DFT results

ordered Ba0.5Sr0.5TeO3 [R-3, rhombohedral] by HSE06 → compression modulus 46 GPa
Lu2N [I41/amd, tetragonal] by PBEsol → compression modulus 105 GPa
Ti5Pt3 [P-4m2] by PET-OMat-S (machine-learned potential) → compression modulus 179 GPa
CdZrSeO6 [P312, trigonal] by MACE-MPA-0 (machine-learned potential) → compression modulus 94 GPa